| crystal | symmetry | case | theory | remark | result |
|---|---|---|---|---|---|
| rhombohedral AlLaO3 | - | point defect Hf_Al | r²SCAN | this charge state isn't settled | distance from the Hf atom to its nearest neighbour, O (charge 0) 2.01 Å; displacement of the Hf atom from the lattice site (charge 0) 0.04 Å |
| MgO2Zn | Pmc21 | point defect Hf_Mg, atomically ordered alloy | DD-RSH-CAM | this charge state isn't settled | distance from the Hf atom to its nearest neighbour, O (charge +2) 1.95 Å; displacement of the Hf atom from the lattice site (charge +2) 0.08 Å |